Simulation summary

[DFT-PBEsol] NiRu [R-3m, #166], +3.6% biaxial strain parallel to (0001): density of electronic states g(E) within roughly 0.2 eV on either side of the Fermi level = 1.512 states/eV per atom, mean Fermi velocity ⟨vF⟩ = 2.979 10⁵ m/s, strain energy = 51.60 meV/atom, average in-plane stress (tensile positive) = 17.84 GPa
[r2SCAN+rVV10] H2CoO2 [P-3m1], -0.8% biaxial strain in the (0001) plane: strain component in the direction normal to (0001) = 0.702 %
[DFT-PBEsol] Pb₂ZrHfO₆ [Fm-3m, #225], in the unit cell of Pb₂ZrTiO₆: calculated smallest valence-to-conduction band gap at the same k-point = 2.377 eV
[DFT-PBEsol] L12 AuAg₃: volume = 16.7 Å³/atom
[DFT-PBE] La2PbSnO6 [R-3]: ΔEf = -2.32 eV/atom
[rigid-ion Morse (force field)] MnSnO3 [R3c] (remark: without LO-TO splitting): maximum zone-center phonon frequency (no LO-TO splitting) = 799 cm-1
[DFT-HSE06] LaAs [F-43m, #216]: calculated smallest valence-to-conduction band gap at the same k-point = 2.033 eV
[AM05] ZrNiSi4 [P2/c] (remark: doubtful: it includes the strain energy of another functional's geometry): ΔEf = -0.36 eV/atom